Simulation summary

MoP [P-6m2, No. 187], Os impurity, chemical potentials bounded by the elemental phases or spontaneous vacancy formation, competing compounds not considered | optB86b-vdW on r2SCAN geometries (remark: not checked against measurements) | Q_int (equilibrium, Mo-rich, from the most stable site): 6.37 eV | Q_int (equilibrium, P-rich, from the most stable site): 7.74 eV
(101)-oriented α-cristobalite SiO2 with a single-silanol surface concentration of 4.9 × 10¹⁴ cm⁻², Mo atom (in C8H19MoN2S; bonded to 2 N and S, and to O of the surface) of the adsorbed product of the step O-Mo(NtBu)2(NMe2)* + H2S → O-Mo(NtBu)2(SH)* + HNMe2 (earlier: Mo(NtBu)2(NMe2)2 binds at O-H and loses NMe2 as HNMe2), at a coverage of 0.61/nm² | HSE06 ΔSCF on r2SCAN+rVV10 geometries (remark: not checked against measurements; the product may have lower forms; less sure for a transition metal in a compound) | core-level Mo 3d5/2 binding-energy shift (relative to Mo bonded to 4 N in gaseous Mo(NtBu)2(NMe2)2): 1.06 eV
amorphous gallium zinc oxide with an atomic Ga:Zn ratio of 1:1, Ga atom (bonded to 4 O; 3.70 Å from the defect) at an O vacancy (charge +2; the missing O was bonded to 1 Ga and 3 Zn; nearest metals Ga at 2.2 Å, Zn at 2.7 Å, Zn at 2.8 Å, Zn at 2.8 Å and Zn at 3.1 Å) | LAK on r2SCAN geometries (remark: such values missed their lab check; a learned potential made the glass; includes a lasting rearrangement of the glass) | ⁷¹Ga NMR quadrupolar coupling parameter C_Q: -14.5 MHz
amorphous indium zinc oxide with an atomic In:Zn ratio of 5:1, O atom (neighbours In at 2.11 Å (which has 4 O), In at 2.15 Å (6 O), In at 2.18 Å (5 O), In at 2.38 Å (6 O)), quenched structure 1, no defects, broadening of 1 eV, energy axis shifted so the ZnO peak matches experiment | r2SCAN with half a core hole (remark: not checked against measurements; a learned potential made the glass) | X-ray absorption cross-section σ at O K-edge peak 1 of 3: 1.26 Mb | O K-edge XANES peak height (absolute cross section, 2nd of 3 peaks): 1.05 Mb | O K-edge XANES peak cross-section (peak 3 of 3): 0.52 Mb